We ran DFT-PBE on CN3Ti4 (P4/mmm, #123) (+1% uniaxial strain along [001]) and found that its lattice constant a is 3.012 Å, its lattice constant c is 8.631 Å, its density is 5.205 g/cm³, its mean distance to the nearest neighbour is 2.130 Å, its shortest distance from N to its first shell of neighbours is 2.130 Å and its longest distance from N to its first shell of neighbours is 2.182 Å.
We ran MACE-MPA-0 (machine-learned potential) on GeTe (P63/mmc) (remark: doubtful: it includes the strain energy of another functional's geometry) and found that its energy relative to the rocksalt structure is 29.92 meV/atom.
We ran DFT (LDA) on tin(IV) oxide (P63/mmc, #194) and found that its mean electron effective mass is 0.27 m_e. When SnO2 (P42/mnm) is measured, the electron mass is 0.3 m_e (density-of-states).
We ran PBE+D3(BJ) on Sc4Se3Te3 (Cm) and found that its density of states at the Fermi level is 0.158 states/eV per atom.
When AuSn2 (Fm-3m) is calculated with PBE+D3 (remark: without LO-TO splitting), the highest zone-center phonon frequency is 103 cm-1.
We ran RPBE on lead zirconate titanate 50/50 (Amm2, #38) (remark: doubtful: it includes the strain energy of another functional's geometry) and found that its formation energy is -2.19 eV/atom.
We ran GFN1-xTB (tight binding) on 2H-aluminum monophosphide (at 1 GPa) and found that its volume is 21.2 Å³/atom.
When CdO2Zn (P3m1, #156) (-2.4% biaxial strain in the (0001) plane) is calculated with DFT-PBEsol, the energy relative to the unstrained cell is 7.884 meV/atom and the mean in-plane stress, positive in tension is -3.576 GPa.
When RbGeBrI2 (Cm) is calculated with DFT-PBEsol (remark: without LO-TO splitting), the highest zone-center phonon frequency is 162 cm-1.
We ran revPBE on Pb2SSe (R-3m, #166) (remark: without LO-TO splitting) and found that its highest zone-center phonon frequency is 179 cm-1.
When CNTi2 (P4/mmm, #123) is calculated with DFT-PBE, the volume is 9.9 Å³/atom.
We ran DFT-PBEsol on CdSe2Zn (P3m1, #156) and found that its hole mass (harmonic mean over directions) is 0.196 m_e, its shear modulus (Hill average) is 19.79 GPa, its Young's modulus (Hill average) is 53.16 GPa, its elastic constant C11 is 81.12 GPa and its elastic constant C12 is 44.02 GPa.
When GaIn3P3Sb (R3m, #160) (-1.5% biaxial strain in the (0001) plane) is calculated with DFT-PBE, the lowest optical phonon at the zone centre (negative if imaginary) is 53.13 cm⁻¹.
We ran PBE+D4 on PbCl2-type calcium difluoride and found that its energy relative to the fluorite structure is 44.94 meV/atom.
We ran DFT-PBEsol on LiCuS (F-43m) (remark: doubtful) and found that its static dielectric constant is 11.4.
We ran DFT-PBEsol on TiWO5 (Pmn21) and found that its volume is 13.1 Å³/atom.
When Al2Ga2N5Y (Cm, #8) (on the lattice of YSc2Al2N5) is calculated with DFT-PBEsol, the calculated smallest direct gap is 1.526 eV.
When a 2D sheet of MoSe4W is calculated with DFT-PBEsol (remark: doubtful), the mean electron effective mass is 0.50 m_e.
When IrMn6N2Ni (P4/mmm, #123) (at 10 GPa) is calculated with DFT (LDA), the density of states within about 0.2 eV of the Fermi level is 1.101 states/eV per atom.
When HfZrTi2O8 (C222) (+1.6% uniaxial strain along [001], other dimensions held) is calculated with MACE-MPA-0 (machine-learned potential), the energy relative to the unstrained cell is 2.605 meV/atom and the uniaxial stress, positive in tension is 3.876 GPa.
We ran MACE-MPA-0 (machine-learned potential) on Al8Cu3Ir (C222, #21) (+3% biaxial strain in the (001) plane, other dimensions held) and found that its energy relative to the unstrained cell is 21.58 meV/atom and its mean in-plane stress, positive in tension is 6.881 GPa.
We ran DFT-PBE on SiSn (Amm2, #38) and found that its density of states within about 0.2 eV of the Fermi level is 0.416 states/eV per atom.
When AuCu I (-1% biaxial strain in the (001) plane) is calculated with r²SCAN+D4, the calculated band gap is 0.00 eV.
We ran DFT-PBE on 3C-carborundum and found that its Poisson's ratio (Hill average) is 0.158, its Vickers hardness (empirical estimate) is 28.66 GPa, its longitudinal speed of sound in a polycrystal is 12.22 km/s, its transverse speed of sound in a polycrystal is 7.787 km/s and its elastic Debye temperature is 1159 K. Experimentally, it has a Poisson's ratio of 0.21 (CVD, 99.9995% pure), a microindentation hardness of 2500 kgf/mm², or 24.52 GPa (β, cubic), a longitudinal speed of sound of 11.2 km/s (cubic) and a Debye temperature of 1200 K (3C, quoted as acoustic-phonon Debye temperature, approximate). Experimentally, SiC (phase not stated) has a transverse speed of sound of 7.8 km/s (ceramic, armour-grade tile, density 3.154 g/cm3, ultrasonic).